compound  system  method  remark  mean ICOHP of the intact back bonds to Nb before the modification (surface Nb bonded to 1 Br of the added atoms) [eV]  mean ICOHP of the intact back bonds to Nb after the modification (surface Nb bonded to 1 Br of the added atoms) [eV]
initially bare Nb(110), after adsorbing 6.5 Br per nm²  0.92 nm² cell  r2SCAN+rVV10  from a provisional projection  -2.13  -2.06